Computed values

With r2SCAN, we obtain for Sc2Pt4GaAl (Amm2) an unscreened Drude ħω_p of 4.30 eV, a minimum unscreened plasma energy over polarizations of 3.29 eV, a lowest volume plasmon energy Ep of 12.51 eV, a solar-weighted absorptance of an optically thick sample of 47 %, a light transmittance τv of a 10 nm layer of 26 % and a hyperbolic bandwidth of 0.00 eV.
Calculations on NaSr2NpO6 (P21/c) with r2SCAN yield a hole effective mass at 6 degrees from the crystallographic c direction of 3.1 m_e, a mh* (∥ b) of 6.9 m_e and an effective hole mass along a direction tilted 6° from the normal to the b–c plane of 18 m_e.
With r2SCAN, we obtain for Ti5C4N (R-3m) an avg. Bader charge (Ti) of 1.81 e, an avg. Bader charge (C) of -1.83 e and an avg. Bader charge (N) of -1.74 e.
With r2SCAN, we obtain for Fe3ZnC (R-3m) an electric field gradient (EFG) Vzz at carbon nuclei of -0.17 ×10²¹ V/m² and a carbon electric field gradient (EFG) asymmetry parameter of 0.00.